First-principles data

Crystal	Symmetry	System	Method	Remark	Result
AlN	-	Li-Hf pair (Li_Al–Hf_Al), charge-state-specific ground-state geometry	HSE06	not checked against measurements	P_min (q = +1, EF at VBM), lowest principal value of the elastic dipole tensor Pij (P > 0 for expansion) 12.8 eV; median eigenvalue of Pij for q = +1 and EF = Ev (positive = lattice expansion) 14.9 eV; highest elastic dipole principal value for the defect with charge +1, Fermi level at the top of the valence band (expansion positive) 16.6 eV
bare non-crystalline Al₂O₃	-	C atom (bonded to 3 H and Ga; one of 2 alike) of intact adsorbed GaMe3, coverage = 0.90/nm2	r2SCAN on r2SCAN+rVV10 geometries	one small patch, and a learned potential made the glass; partly dissociated, with a bond stretched by over 18%; at best metastable, as a reacted form is lower	ground-state partial charge on C from Bader analysis -0.41 e; Bader charge of C with the core hole (hole charge included) -1.22 e; adsorbate Bader electron gain in the core-hole state (overstates charge transfer) 0.09; initial-state ΔBE(C 1s) range across like atoms (max − min) 0.15 eV
reaction Rh(acac)(cod)* + O* → Rh(cyclo[CCH2CH2CHCHCH2CH2CH])(acac)* + OH* on Rh(211)	-	acac: acetylacetonate, cod: 1,5-cyclooctadiene	RPBE//rev-vdW-DF2	this method puts whole depositions too far uphill; an adsorbate's ring lies on the surface, and has nearly left its metal	surface reaction energy ΔE, each adsorbate in its own cell -0.44 eV
ScF₃(100) (6-fold coordinated site)	-	ligand transfer F* + HCl → Cl* + HF, which hands Cl to a top Sc atom (originally bonded to 6 F), surface unit cell of 1.62 nm²	r2SCAN+rVV10	-	zero-point energy contribution to the activation energy from the adsorbed state -0.01 eV; zero-point correction to the apparent activation barrier, measured from the separated reactants 0.04 eV; change in zero-point energy on adsorption, before reaction 0.06 eV; zero-point vibrational energy correction to the overall reaction energy, separated reactants to separated products 0.05 eV
As2Se3	C2/m	Sr on As's site, on the 4i site with 3 Se neighbours at a mean 2.47 Å, with the pure elements as reservoirs	r2SCAN+rVV10 with HSE06 band edges	not checked against measurements	defect formation energy E^f for a mid-gap Fermi level -3.92 eV; most stable charge state with the Fermi level at midgap -1 e
Zn diffusion along the coincidence interface of Cu(001) with TiN(001)	-	commensurate 13:9 interface supercell, rotated 33.7°, TiN strained 1.5%/1.5%	PBEsol	the same calculation in r2SCAN missed its lab check; an idealized interface	Zn–V pair migration energy along [110] (Cu sites) 0.77 eV; Zn–V pair migration energy along [1̄10] (Cu sites) 0.77 eV; migration activation energy Em of interstitial(cy) Zn parallel to [110] 1.08 eV; migration activation energy Em of interstitial(cy) Zn parallel to [1̄10] 1.08 eV
amorphous In-Ga-Zn-O (In:Ga:Zn = 5:1:3)	-	In atom (bonded to 5 O at 2.07 to 2.20 Å), defect-free quenched configuration #5	HSE06 on r2SCAN geometries	such values missed their lab check, which had only other elements; a learned potential made the glass	¹¹⁵In quadrupole coupling C_Q (eQV_zz/h) -186 MHz
4H-polytype SiC(0001) with every topmost Si atom bearing one OH	-	ordered monolayer of the aminosilane C15H36N2Si (O-H* + R-SiMe2(NMe2) → O-SiMe2R* + HNMe2, R = 11-aminoundecyl), grafting density 2.44 molecules/nm², 1 per simulation cell	BEEF-vdW on rev-vdW-DF2 geometries	not checked against measurements; on the hexagonally stacked one of this polytype's two terraces	reaction energy per molecule relative to the uncoated surface and gas-phase molecules (negative = favorable) -0.47 eV
gaseous Pr2B12C12H72N6, the dimer of Pr(C2H12B2N)3 (C2H12B2N has SMILES [BH3-][N+]([BH3-])(C)C)	-	from the crystal with space group P21/c, 4 formula units per primitive cell	rev-vdW-DF2	-	minimum harmonic wave number 22 cm⁻¹
low-cristobalite SiO₂ (101) facet terminated by single silanols at 4.9/nm²	-	C atom (in a molecule with no bond to the surface; bonded to 2 H, N and C; one of 2 alike) of intact adsorbed tetramethylethylenediamine, coverage = 0.61/nm2	r2SCAN ΔSCF on r2SCAN+rVV10 geometries	not checked against measurements	core-level C 1s binding-energy shift (relative to C bonded to 2 H, N and C in gaseous tmeda) 1.02 eV; initial-state part of the C 1s shift (relative to C bonded to 2 H, N and C in gaseous tmeda) 1.61 eV; final-state (screening) part of the C 1s shift (relative to C bonded to 2 H, N and C in gaseous tmeda) -0.59 eV
In-Zn-O in the amorphous phase (In:Zn at. ratio 1:1)	-	O atom (bonded to 1 In and 3 Zn; 3.15 Å from the defect) at an O vacancy (charge 0; the missing O was bonded to 1 In and 3 Zn; nearest metals In at 1.9 Å, Zn at 2.0 Å, Zn at 2.3 Å, Zn at 2.4 Å and In at 2.9 Å)	r2SCAN	not checked against measurements; a learned potential made the glass; it may ionize in a larger cell; with the core hole its sign may differ	initial-state O 1s core-level shift (CLS) from the mean O binding energy in the defect-free film -0.06 eV; initial-state oxygen 1s core-electron binding energy minus that of the same atom without the defect 0.12 eV
aniline adsorbed on bare amorphous HfO2	-	molecular adsorbate, areal density 0.84 nm⁻²	HSE06-D3//r2SCAN+rVV10	not checked against measurements; one small patch, and a learned potential made the glass	adsorption energy E_ads (negative = exothermic) -2.30 eV
Sn_2 on ML 1T-HfS₂	-	lowest-energy isomer identified, without surface reaction	HSE06+D3(BJ)//r2SCAN+rVV10	the same calculation in r2SCAN+rVV10 missed its lab check; the program warned about an electronic state	energy released per atom when isolated adatoms aggregate into the cluster (positive if exothermic) 0.26 eV; E_detach (one atom to an isolated adatom) 0.52 eV; E_bind per atom, free-atom reference (positive = stable) 2.19 eV
gas-phase reaction MoOF4 + Si(OSiH3)3 → MoOF3 + SiF(OSiH3)3	-	second reactant: a molecular model of an E′ centre, which is a threefold Si with an unpaired electron; surface modeled: silica	ωB97X-D3(BJ)	-	ΔrS(298 K, 1 bar) 11.2 J/(mol K)
Al-site Ir at the coincidence interface of IrAl(110) on O-terminated α-quartz SiO₂(0001)	-	SiO₂ strained 1.4% and -0.6% to fit a 10:6 surface-cell match at 0°, antisite density one per 1.27 nm²	PBEsol	the same calculation in r2SCAN missed its lab check; an idealized interface, with no sites tried inside the SiO2; the partner has distorted; the conductor would break within itself first; the fracture surfaces are metastable; the bare oxygen-rich face may have a lower form	Rice–Wang ΔW_sep per antisite atom, antisite on the IrAl fracture surface (negative = embrittling) -0.88 eV
the aqueous cleavage of the Si-Si bond of SiF3-SiH3 (a cluster model of silicon) by acid hydrolysis with H3O⁺	-	3 further explicit waters, etchant at 1 mol/L, associative path	DLPNO-CCSD(T)/CBS//B3LYP-D4 plus ωB97M-V/SMD solvation	this method missed its lab check; probably too high, as the hydronium must stay beside the bond	free energy of activation ΔG_act (25 °C, max. rise from reactants or any prior minimum) 185.0 kJ mol⁻¹; log10 of the reaction rate per bond in 1/s from the Eyring equation at 25 °C with 1 M etchant -19.6
gaseous RhH(acac)(SH)	-	acac: acetylacetonate	PBE0-D3(BJ)//ωB97X-D3(BJ)	-	relative energy of the triplet state (singlet taken as zero) 35.2 kJ mol⁻¹
cubic Pt	Fm3̄m, cubic	[112̄]-oriented open step edge on the (111) face, unreconstructed monolayer-high step modeled by a (132) vicinal slab with 5.5 Å terraces, at the Pt site having 9 neighbors within a radius of 3.32 Å	PBEsol	-	atomic shift from the bulk-truncated position perpendicular to the vicinal plane (positive toward the vacuum) 0.00 angstrom; average relative bond-length change Δd/d_bulk -0.9 %; centre of gravity of the occupied d states referenced to the Fermi energy -2.87 eV
reaction H2* → 2 H* on Ru(10-15) precovered with 1.2 cymene per nm²	-	1.69 nm² cell, cymene: p-cymene	optB88-vdW//rev-vdW-DF2	the same calculation in rev-vdW-DF2 missed its lab check on clean surfaces' barriers	reverse activation energy relative to the separately adsorbed products 1.08 eV; transition-state energy referenced to the vapor-phase reactant -0.64 eV
gas-phase formation of Ti(CH₃O)₄ and HI from Ti(CH₃O)₃I and CH₃OH by protonolysis	-	-	ωB97M-V//ωB97X-D3(BJ)	this method missed its lab check on transition metals' reaction enthalpies	ΔH_rxn at 298 K 22.8 kJ mol⁻¹; reaction Gibbs energy ΔrG at 100 °C and 1 bar 26.6 kJ mol⁻¹; reaction Gibbs energy ΔrG at 200 °C and 1 bar 28.2 kJ mol⁻¹; reaction Gibbs energy ΔrG at 300 °C and 1 bar 29.8 kJ mol⁻¹; reaction Gibbs energy ΔrG at 400 °C and 1 bar 31.4 kJ mol⁻¹
a 6-atom Zn cluster on Mo(110)	-	lowest form found, unreacted with the surface	RPBE	the same calculation in r2SCAN+rVV10 missed its lab check	energy released per atom when isolated adatoms aggregate into the cluster (positive if exothermic) 0.14 eV; E_detach (one atom to an isolated adatom) 0.21 eV; E/atom above the bulk metal -0.53 eV; E_bind per atom, free-atom reference (positive = stable) 1.27 eV; E_frag (4 + 2 atoms, fragments adsorbed) 0.31 eV; E_frag (3 + 3 atoms, fragments adsorbed) 0.32 eV
HfO2 on Si(001)	-	Hf atom (bonded to 6 O at 2.00 to 2.31 Å and 1 F at 2.66 Å; bonded to the added F; 3.1 Å into the amorphous HfO2 from the interface) at an O vacancy with added F (charge +1; 0.5 Å into the amorphous HfO2 from the interface) in a stack	r2SCAN ΔSCF on HSE06 geometries	atoms' shifts narrowly missed their lab check; one small model of the interface; a final state kept from drawing electrons into an empty level; the frozen core made Hf's shifts 21% too large in test molecules	Hf 4f binding energy shift relative to the average inside the defect-free amorphous HfO₂ 0.11 eV
transition state of OH⁻-mediated Sc-N bond scission in Sc(OH)F(H₂O)-NHSc(OH)₂(H₂O) (a ScN cluster model) in aqueous solution	-	3 further explicit waters, etchant at 1 mol/L, hydrolysis; at this point: Sc-N breaks and H transfer	ωB97M-V/SMD//B3LYP-D4	-	Wiberg bond index (WBI) for the Sc-N bond to the departing group 0.15; intrinsic atomic orbital partial charge on the central scandium atom 1.34 e; IAO partial charge of the leaving nitrogen atom -1.01 e
near-interface Mg_Hf in an a-HfO₂/a-SiO₂ stack	-	7-coordinated site (all O) in amorphous SiO₂, 0.2 Å away from interface 2	HSE06	one site in one model; includes a wider rearrangement of the stack; involves a charge at which the stack's own anions bond to each other; not converged with the cell's size; this method missed its lab check	(0/-2) charge transition level above the VBM of amorphous HfO₂ 1.45 eV; CTL (0/-2) depth below the a-HfO₂ CBM 4.11 eV; (0/-2) charge transition level above the VBM of amorphous SiO₂ 1.91 eV; CTL (0/-2) depth below the a-SiO₂ CBM 5.56 eV